First-principles data

Within the mean of r²SCAN and BEEF-vdW, chemisorbed oxygen on Ir(111) with +1.3% lattice strain is found to have an oxygen adsorption energy (θ = 1/4 ML) of -1.68 eV, a differential O adsorption energy from 1/4 to 1/2 ML of -1.37 eV, a ΔE_ads(O, 1/2 → 1 ML) of -0.546 eV, an adsorption-induced work-function shift ΔΦ at θ = 1/4 ML of 0.16 eV, a perpendicular O vibrational frequency at 1/4 ML of 466 cm^-1 and an energy change ΔE for reversing the order of the top two layers beneath an oxygen adlayer of 0.00 eV atom⁻¹.

the P-for-Si substitution at plane 3, site 1 (4-fold coordinated by Si) in a-Ti₀.₃₃Si₀.₆₇-on-Si contact sample 4 was studied in a tunnelling model on r²SCAN (VASP, relaxed), where its common logarithm of the specific contact resistance ρ_c in Ω·cm² equals -9.51.

the monolayer Ru/Pt(111) surface with oxygen adsorbed from 1.5 L of O₂ at 400 K was studied in kinetic Monte Carlo on r²SCAN (our DFT code), where its surface coverage of O atoms equals 0.046 ML.

chemisorbed oxygen on Ru(0001) with -2.5% lattice strain was studied in r²SCAN (VASP, four layers), where its oxygen adsorption energy (θ = 1/4 ML) equals -2.85 eV, its differential O adsorption energy from 1/4 to 1/2 ML equals -2.29 eV, its ΔE_ads(O, 1/2 → 1 ML) equals -1.59 eV and its adsorption-induced work-function shift ΔΦ at θ = 1/4 ML equals 0.19 eV.